First-principles data

Ti<sub>2</sub>AlC [P6<sub>3</sub>/mmc], Al-site Pd (Pd<sub>Al</sub>)
functional: r²SCAN
Bader charge of Pd: -1.65 e
magnetic moment of Pd: 0.08 μB
relaxation volume: -1.2 Å³
shortest Pd-Ti distance: 2.88 Å
shortest Pd-Al distance: 2.97 Å

1L-WS<sub>2</sub>, etch step O3(g) → O (on 1 S) + O2 (near the surface, with no covalent bond to it) (O3 breaking its O-O bond), surface area of 1.39 nm² per cell
functional: rev-vdW-DF2//r2SCAN+rVV10
remark: not checked against measurements; its electronic state is in doubt
reaction energy (from the separated reactants to the product): -1.81 eV

a-Ga-Zn-O (cation ratio Ga:Zn = 5:1), O atom (bonded to 2 Ga and 2 Zn; to 2 Ga and 1 Zn without the defect; 2.83 Å from the defect) at an O vacancy holding one H (charge -1; as H on metal; the missing O was bonded to 3 Ga; nearest metals Ga at 1.8 Å, Ga at 1.8 Å, Ga at 2.5 Å, Ga at 3.4 Å and Ga at 3.7 Å)
functional: r²SCAN
remark: such values missed their lab check; a learned potential made the glass; metals trap two of the electrons; the sign means little, as η is near 1
quadrupole coupling C_Q of ¹⁷O: -3.03 MHz
field-gradient asymmetry η: 0.98

SiC [F-43m], Ni_Si substitutional defect at a 90° Shockley partial with C core, Burgers vector 1/6⟨112⟩, line along ⟨110⟩, glide plane (111), core structure: glide set, with the double-period reconstruction, one defect per 12.3 Å of line
functional: HSE06 on r2SCAN geometries
remark: the same calculation in r2SCAN missed its lab check in Si
binding energy to the dislocation (positive if they attract, Fermi level at mid-gap, charge 0 at the core and -1 in the bulk): 1.31 eV
binding energy to the dislocation (positive if they attract, charge 0): 1.51 eV
binding energy to the dislocation (positive if they attract, charge -1): 1.26 eV

gaseous V(NCO)4, name: tetrakis(isocyanato)vanadium
functional: ωB97X-D3(BJ)
V-N distance (center to ligand): 1.823 Å
smallest N-V-N angle: 106 degrees
largest N-V-N angle: 111 degrees

reaction Ru(MeCp)2* → Ru(cyclo[C(CH2)CHCHCHCH])(MeCp)* + H* on Ru(0001) precovered with 7.5 NH per nm², in-plane cell area 1.59 nm²
functional: r2SCAN+rVV10//rev-vdW-DF2
remark: the same calculation in rev-vdW-DF2 missed its lab check on clean surfaces' barriers; the layer has a lower arrangement that the search missed
activation barrier from the adsorbed reactant: 0.82 eV

α-cristobalite SiO<sub>2</sub>(101) with 4.9 ≡Si-OH per nm² (one OH per surface Si bearing it), etch step (*CH2)2(*O)SiF + H(g) → (*CH2)(*O)SiHF + *CH2• (H• breaking the Si-C back bond, from the Si side; CH2 in place of two of the site's O neighbours), surface area of 1.63 nm² per cell
functional: HSE06-D3(BJ)//r2SCAN+rVV10
remark: not checked against measurements
adsorption energy before reaction (negative if bound): -0.05 eV

the transition state of the gas-phase ligand exchange Pt(acac)2 + Al(CH3)2Cl → Pt(acac)Cl + Al(acac)(CH3)2, singlet path, step 1 of 2; acac: acetylacetonate
functional: ωB97X-D3(BJ)
magnitude of the imaginary frequency: 153 cm-1
total Hirshfeld charge on the first reactant's atoms: 0.28 e